Calculated properties

| compound | space group | case | method | remark | result |
|---|---|---|---|---|---|
| Al at the Σ7(321)[-111] symmetric tilt GB in fcc Cu | - | 1.05 solute atoms per nm² | RPBE | the same calculation in r2SCAN missed its lab check | most negative segregation energy among the sites, from the most stable site in bulk Cu (negative = attractive) -0.07 eV |
| cubic diamond (C) | - | Cl at a substitutional site, charge +1, spin 1, about C2v symmetry, nucleus: Cl with 4 C at 1.69 to 2.03 Å, part of the defect, 2.03 Å from the atom with the most spin | HSE06 | - | local spin population from Voronoi analysis 0.291 electrons; N_s↑ − N_s↓ in the atom's PAW sphere 0.055 electrons; p-orbital spin population in the atom's PAW sphere 0.145 electrons; N_d↑ − N_d↓ in the atom's PAW sphere 0.074 electrons |
| a-In-Zn-O (cation ratio In:Zn = 1:1) | - | In atom (neighbours O at 2.13, 2.16, 2.27 and 2.28 Å; H at 1.79 Å; nearest metal Zn at 3.11 Å; 1.79 Å from the defect) at an O vacancy holding one H (charge +1; as H on metal; the missing O was bonded to 2 In and 1 Zn; nearest metals In at 2.0 Å, Zn at 2.1 Å, In at 2.2 Å, In at 3.1 Å and Zn at 3.7 Å) | LAK on r2SCAN geometries | such values missed their lab check, which had only other elements; a learned potential made the glass | ¹¹⁵In C_Q -190 MHz; EFG asymmetry parameter η 0.74 |
| a-SiO2 with a low mass density | - | one Xe atom, at one cell's lowest site, centred 3.72 Å from the nearest atom of the undisturbed glass, closest contact Xe to O 3.74 Å, at rest | r2SCAN+rVV10 | the glass is a bond-switching model | highest harmonic frequency from the guest-only partial Hessian 30 cm^-1; 2nd highest harmonic frequency of the guest (host atoms fixed) 20 cm^-1; rigid-host harmonic frequency ω of guest mode 3 (in descending order of frequency) 10 cm^-1 |
| amorphous Si3N4 with 4.3 NH2 and 4.3 NH per 100 Å² of surface | - | reaction iPrOH → OiPr* + H* (by O-H scission, opening one of the surface's Si-N bonds; iPrOH = isopropanol), 1.16 nm² cell, gas at 10 Pa | transition-state theory on rev-vdW-DF2//r2SCAN+rVV10 | this method missed its lab check on sticking probabilities; its edge-sharing tetrahedra may be unusually reactive; one patch of a glass that a learned potential made; the slab has a lower form | Arrhenius activation energy for reaction from the adsorbed state (250 °C) 1.23 eV; log10 of the rate constant from the adsorbed state in s⁻¹ at 250 °C -0.2; log10(k_rev/s⁻¹) at 250 °C -1.2; log10 of the forward rate per site in s⁻¹ at 250 °C, ignoring the reverse reaction -5.4 |
| elementary step CHNH* → HCN* + H* on the N-terminated (10-11) surface of ε-phase TaN | - | - | r2SCAN+rVV10//rev-vdW-DF2 | not checked against measurements | reaction energy at infinite separation of the adsorbed species -0.49 eV |
| 3C-SiC | - | Sc-on-Si substitution | DD-RSH-CAM | a further charge may be stable; this method missed its lab check | most positive stable charge state 0.00 e; lowest stable charge state q -1 e |
| scandium-doped ZrO2 in the polar Pca2_1 phase, Sc on 18.8% of cation sites with compensating V_O on 4.69% of O sites | - | stress-free, one quasi-random Zr26Sc6O61 cell | r2SCAN+rVV10 | a more distorted form of the stress-free polar phase is lower | tr(ε^S)/3 (static, relative) 28.4; ε_aa(0) at fixed strain, a being the long axis 21.7; static dielectric constant along b at fixed strain 26.7; static dielectric constant along the polar c axis at fixed strain 37.0 |
| amorphous InGaZnO4 generated with a cooling rate of 3 K/ps | - | Ga atom (bonded to 4 O; 3.71 Å from the defect) at interstitial H (charge -1; as H on metal; nearest metals Zn at 1.6 Å, Zn at 1.8 Å, Ga at 3.0 Å, Zn at 3.4 Å and Zn at 3.4 Å) | LAK on r2SCAN geometries | such values missed their lab check; a learned potential made the glass; usually not the lowest form at this charge; includes a lasting rearrangement of the glass | ⁷¹Ga quadrupolar coupling constant C_Q 8.8 MHz |
| bulk In2O3 | Ia-3 | etch reaction 1/2 In2O3(s) + 3 CH3OH(g) → In(OCH3)3(g) + 1.5 H2O(g) | RPBE//r2SCAN+rVV10 | only r2SCAN+rVV10 has a lab check's verdict | overall reaction energy per atom removed 1.62 eV |
| [YF3(H2O)4] in water | - | capped octahedral, singlet | ωB97M-V/SMD//B3LYP-D4 with no outer waters | - | smallest Y–F Wiberg bond index (WBI) 0.54; maximum Y–F Wiberg bond index 0.56; smallest Y–O(water) Wiberg bond index (WBI) 0.25; highest WBI among the Y–H2O bonds 0.27 |
| Al(CH3)2F adsorbate on RuAl(100), Al-terminated | - | - | r2SCAN+rVV10//rev-vdW-DF2 | the same calculation in rev-vdW-DF2 missed its lab check on binding energies | Gibbs free energy change on adsorption (harmonic) at 200 °C and 10 Pa -0.74 eV; Gibbs free energy change on adsorption (harmonic) at 300 °C and 10 Pa -0.44 eV; Gibbs free energy change on adsorption (harmonic) at 400 °C and 10 Pa -0.15 eV |